First-principles data

Compound	System	Functional	Remark	Result
free-standing (100) slab of tetragonal (P42/nmc) HfO2 with 8 cation layers	2 oxygen per 37 Å² of each face exchanged for 2 fluorine apiece, indices for lattice parameters 3.6, 3.6 and 5.2 Å	r²SCAN+rVV10	not checked against measurements; it may have no barrier to the lower form; only metastable; the k-mesh can miss a band edge	ionisation energy (mean of both faces) 10.00 eV; average electron affinity (EA) of the top and bottom surfaces 4.62 eV; computed band-gap energy (counting any surface states) 5.4 eV
free-standing (110) slab of tetragonal (P42/nmc) ZrO2 with 8 cation layers	indexing cell: 3.6 × 3.6 × 5.2 Å, adsorbates: none	r²SCAN+rVV10	not checked against measurements; it may have no barrier to the lower form; only metastable; the k-mesh can miss a band edge	ionisation energy (mean of both faces) 7.44 eV; average electron affinity (EA) of the top and bottom surfaces 3.76 eV; computed band-gap energy (counting any surface states) 3.7 eV
a free-standing (001) film of 6 cation layers cut from polar orthorhombic (Pca21) Hf0.5Zr0.5O2	polar axis c, Hf and Zr in alternate planes, with 1 × (F⁻ added on the positive face and H⁺ added on the negative face) per 26 Å² cell	HSE06 on r²SCAN+rVV10 geometries	not checked against measurements; sensitive to the arrangement of H; the k-mesh can miss a band edge	ionization potential E_vac − E_VBM at the positively polarized surface 7.16 eV; ionization potential of the negatively polarized surface 7.10 eV; P+ surface electron affinity 2.27 eV; electron affinity of the negative polar surface 2.21 eV; computed band-gap energy (counting any surface states) 4.9 eV